DFT results

[r²SCAN] amorphous InGaZnO4 (cooled at 3 K/ps), O atom (bonded to 4 In; to 4 In and 1 Zn without the defect; 2.67 Å from the defect) at an O vacancy (charge 0; the missing O was bonded to 2 In and 1 Ga; nearest metals Ga at 1.6 Å, In at 1.8 Å, In at 2.4 Å, Ga at 3.3 Å and Zn at 3.4 Å) (remark: not checked against measurements; a learned potential made the glass; with the core hole its sign may differ): initial-state O 1s binding-energy shift (relative to its element's mean in the defect-free film) = -0.11 eV, initial-state O 1s binding-energy shift (relative to the same atom without the defect) = -0.18 eV